PBEsol+U+V (U and V by linear response) predicts that rhombohedral lanthanum manganese vanadium oxide La2MnVO6 (R-3, rhombohedral) (element: Mn) has a largest atomic magnetic moment from PBEsol+U+V of 4.10 μ_B.
PBEsol+U+V (U and V by linear response) predicts that hexagonal rubidium iron oxide RbFe3O6 (P63/m, hexagonal) (element: Fe) has a largest atomic magnetic moment from PBEsol+U+V of 3.86 μ_B.
PBEsol+U+V (U and V by linear response) gives tetragonal cesium cobalt fluoride Cs2CoF5 (P4/mmm, tetragonal) (element: Co) a largest atomic magnetic moment from PBEsol+U+V of 3.01 μ_B.
PBEsol+U+V (U and V by linear response) predicts that trigonal CoAs2O6 (P-31m, trigonal) has a largest atomic magnetic moment from PBEsol+U+V of 2.68 μ_B.
PBEsol+U+V (U and V by linear response) predicts that monoclinic CoVSiO5 (Cc, monoclinic) (element: V) has a largest atomic magnetic moment from PBEsol+U+V of 2.59 μ_B.
PBEsol+U+V (U and V by linear response) predicts that Mn2VCl6 (P-31m) (element: Mn) has a largest atomic magnetic moment from PBEsol+U+V of 4.50 μ_B.
PBEsol+U+V (U and V by linear response) gives MnP2O5F2 (C2) a largest atomic magnetic moment from PBEsol+U+V of 4.19 μ_B.
PBEsol+U+V (U and V by linear response) gives monoclinic lithium nickel ruthenium oxide Li3Ni2RuO6 (C2, monoclinic) (element: Ru) a largest atomic magnetic moment from PBEsol+U+V of 1.68 μ_B.
PBEsol+U+V (U and V by linear response) predicts that trigonal cesium manganese oxide Cs2Mn5O9 (P-3m1, trigonal) (element: Mn) has a largest atomic magnetic moment from PBEsol+U+V of 3.87 μ_B.
PBEsol+U+V (U and V by linear response) gives orthorhombic potassium copper platinum oxide K2CuPtO4 (Cmmm, orthorhombic) (element: Cu) a largest atomic magnetic moment from PBEsol+U+V of 0.64 μ_B.
PBEsol+U+V (U and V by linear response) predicts that Sr2CoO4 (Ama2) (element: Co) has a largest atomic magnetic moment from PBEsol+U+V of 2.88 μ_B.
PBEsol+U+V (U and V by linear response) gives orthorhombic strontium copper oxide SrCuO2 (Cmcm, orthorhombic) (element: Cu) a largest atomic magnetic moment from PBEsol+U+V of 0.62 μ_B.